DFT results

* magnesium iodide (#166): PET-MAD-S 1.6+D3(BJ) (machine-learned potential) softest optical mode frequency at q = 0 (negative if unstable) 65.57 cm-1
* Li2TlAsO4 (I-42m): MACE-MPA-0 (machine-learned potential) softest optical mode frequency at q = 0 (negative if unstable) 76.75 cm-1
* half-Heusler MgCuSb: GGA-PBEsol softest optical mode frequency at q = 0 (negative if unstable) 166.4 cm-1
* InGa2Al2Sb5 (#119): GGA-PBEsol softest optical mode frequency at q = 0 (negative if unstable) 36.61 cm-1
* Hg2Zn3S5 (#160): PBE0 softest optical mode frequency at q = 0 (negative if unstable) 25.24 cm-1
* zirconium silicate (#186): GGA-PBEsol softest optical mode frequency at q = 0 (negative if unstable) 20.16 cm-1
* HfV2CN2 (I4mm): MACE-MPA-0 (machine-learned potential) softest optical mode frequency at q = 0 (negative if unstable) 114.2 cm-1
* Cs2TeI4 (I4/mmm): PET-MAD-S 1.6 (machine-learned potential) softest optical mode frequency at q = 0 (negative if unstable) 10.30 cm-1
* cubic potassium hexahydridosilicate: PET-OMAD-S (machine-learned potential) softest optical mode frequency at q = 0 (negative if unstable) 128.3 cm-1
* Ta2WNbP4 (P-6m2): SevenNet-l3i5 (machine-learned potential) softest optical mode frequency at q = 0 (negative if unstable) 90.37 cm-1
* Hf2SnN MAX phase (#194): HSE softest optical mode frequency at q = 0 (negative if unstable) 53.86 cm-1
* iron trialuminide (#136): GGA-PBEsol softest optical mode frequency at q = 0 (negative if unstable) 111.9 cm-1
* Ba2Rh2Si3Ge3 (#5), ε_[001] = -1.5%, uniaxial: GGA-PBEsol softest optical mode frequency at q = 0 (negative if unstable) 85.80 cm-1
* CaMnSi2O6 (#148), ε_[11-20] = -1%, uniaxial: r²SCAN softest optical mode frequency at q = 0 (negative if unstable) 139.5 cm-1
* TaNiGe (#189): GGA-PBEsol softest optical mode frequency at q = 0 (negative if unstable) 90.36 cm-1
* Ge3Sn6C (R3m): r²SCAN softest optical mode frequency at q = 0 (negative if unstable) 28.55 cm-1